Computed values

## B2EuO6Zr (R-3)
r2SCAN results
n(Eu 5d) per atom summed over filled states: 0.7
DOS-weighted average of E − E_VBM over occupied Eu 5d states: -7.09 eV
n(Eu 4f) per atom summed over filled states: 7.0
DOS-weighted average of E − E_VBM over occupied Eu 4f states: -0.07 eV
n(Zr 4d) per atom summed over filled states: 1.7
DOS-weighted average of E − E_VBM over occupied Zr 4d states: -7.83 eV

## GePtS (Pca21)
r2SCAN results
n(S 3p) per atom summed over filled states: 4.5
DOS-weighted average of E − E_VBM over occupied S 3p states: -3.79 eV

## Ag-In-Bi compound AgIn6Bi2 (P21/c)
r²SCAN+rVV10 results
n(Ag 4d) per atom summed over filled states: 9.8
mean energy of the filled silver 4d states measured from the Fermi level: -5.25 eV
n(In 5s) per atom summed over filled states: 1.4
mean energy of the filled indium 5s states measured from the Fermi level: -4.67 eV
n(In 5p) per atom summed over filled states: 1.7
mean energy of the filled indium 5p states measured from the Fermi level: -3.56 eV

## FeRhIrAl (F-43m)
r2SCAN results
n(Al 3p) per atom summed over filled states: 2.4
mean energy of the filled aluminum 3p states measured from the Fermi level: -4.77 eV

## Sc-Ni-Pt-Ga compound ScNiPtGa (P-3m1)
r2SCAN results
n(Ga 4s) per atom summed over filled states: 1.3
mean energy of the filled gallium 4s states measured from the Fermi level: -7.00 eV
n(Ga 4p) per atom summed over filled states: 2.4
mean energy of the filled gallium 4p states measured from the Fermi level: -3.49 eV

## C9H17NO3 (P-1)
r²SCAN+rVV10 results
n(N 2p) per atom summed over filled states: 3.8
DOS-weighted average of E − E_VBM over occupied N 2p states: -5.13 eV

## Hf2NiAl8 (P4/mmm)
r2SCAN results
n(Hf 5d) per atom summed over filled states: 3.5
mean energy of the filled hafnium 5d states measured from the Fermi level: -2.98 eV
n(Ni 3d) per atom summed over filled states: 8.9
mean energy of the filled nickel 3d states measured from the Fermi level: -3.10 eV
n(Al 3p) per atom summed over filled states: 2.2
mean energy of the filled aluminum 3p states measured from the Fermi level: -4.20 eV

## C2Hf3Se2Ti (P3m1)
r2SCAN results
n(Hf 5d) per atom summed over filled states: 3.0
n(Ti 3d) per atom summed over filled states: 2.8
mean energy of the filled titanium 3d states measured from the Fermi level: -2.81 eV
n(C 2p) per atom summed over filled states: 3.4
mean energy of the filled carbon 2p states measured from the Fermi level: -3.86 eV
n(Se 4p) per atom summed over filled states: 4.5

## Hf3ZrZn8 (P3m1)
r2SCAN results
n(Hf 5d) per atom summed over filled states: 3.6
mean energy of the filled hafnium 5d states measured from the Fermi level: -1.76 eV
n(Zr 4d) per atom summed over filled states: 3.6
mean energy of the filled zirconium 4d states measured from the Fermi level: -1.64 eV
n(Zn 3d) per atom summed over filled states: 9.9
mean energy of the filled zinc 3d states measured from the Fermi level: -7.40 eV

## CaScGa2Al2 (P-3m1)
r2SCAN results
n(Sc 3d) per atom summed over filled states: 2.0
mean energy of the filled scandium 3d states measured from the Fermi level: -2.09 eV
n(Ga 4s) per atom summed over filled states: 1.1
mean energy of the filled gallium 4s states measured from the Fermi level: -7.22 eV
n(Ga 4p) per atom summed over filled states: 2.7
mean energy of the filled gallium 4p states measured from the Fermi level: -2.99 eV

## yttrium vanadium antimonide (YVSb3) (Pbcm)
r2SCAN results
n(Y 4d) per atom summed over filled states: 2.1
mean energy of the filled yttrium 4d states measured from the Fermi level: -2.82 eV
n(V 3d) per atom summed over filled states: 4.0
mean energy of the filled vanadium 3d states measured from the Fermi level: -1.49 eV
n(Sb 5s) per atom summed over filled states: 1.6
mean energy of the filled antimony 5s states measured from the Fermi level: -9.52 eV

## La-Rh-Ir-Au compound La8Rh3IrAu4 (R-3m)
r2SCAN results
n(La 5d) per atom summed over filled states: 2.1
mean energy of the filled lanthanum 5d states measured from the Fermi level: -2.34 eV
n(La 4f) per atom summed over filled states: 0.2
mean energy of the filled lanthanum 4f states measured from the Fermi level: -2.13 eV
n(Rh 4d) per atom summed over filled states: 8.4
mean energy of the filled rhodium 4d states measured from the Fermi level: -2.42 eV

## Mn2Pd2PtAu2 (C2/m)
r2SCAN results
n(Au 5d) per atom summed over filled states: 9.7
mean energy of the filled gold 5d states measured from the Fermi level: -4.67 eV

## cesium sodium zinc telluride (CsNaZnTe2) (C2/c)
r²SCAN+rVV10 results
n(Te 5p) per atom summed over filled states: 5.2
DOS-weighted average of E − E_VBM over occupied Te 5p states: -1.45 eV

## Ba2F2GeTe2 (P-4m2)
r²SCAN+rVV10 results
n(Te 5s) per atom summed over filled states: 1.8
DOS-weighted average of E − E_VBM over occupied Te 5s states: -10.70 eV
n(Te 5p) per atom summed over filled states: 4.8
DOS-weighted average of E − E_VBM over occupied Te 5p states: -2.04 eV
n(F 2p) per atom summed over filled states: 5.7
DOS-weighted average of E − E_VBM over occupied F 2p states: -5.66 eV

## potassium magnesium neptunium selenide (K2MgNp2Se6) (C2/m)
r²SCAN+rVV10 results
n(K 3p) per atom summed over filled states: 6.0
DOS-weighted average of E − E_VBM over occupied K 3p states: -13.18 eV
n(Np 6d) per atom summed over filled states: 2.3
n(Np 5f) per atom summed over filled states: 3.9
DOS-weighted average of E − E_VBM over occupied Np 5f states: -0.58 eV
n(Se 4p) per atom summed over filled states: 4.7